Simulation summary

At the r²SCAN level, rhenium on the zinc site (Re_Zn) in zincblende zinc monosulfide shows a nearest-neighbour Re–S distance, charge state +2 of 2.27 Å, a rhenium displacement from the lattice site in the +2 charge state of 0.03 Å, a nearest-neighbour Re–S distance, charge state +1 of 2.30 Å, a rhenium displacement from the lattice site in the +1 charge state of 0.02 Å, a nearest-neighbour Re–S distance, charge state 0 of 2.31 Å and a rhenium displacement from the lattice site in the 0 charge state of 0.12 Å.